According to HSE06, a (0001)-oriented surface of IrZn$_2$Ge (P6$_3$/mmc) (t$_{film}$ = 12.3 Å) has a work function of 3.8 eV.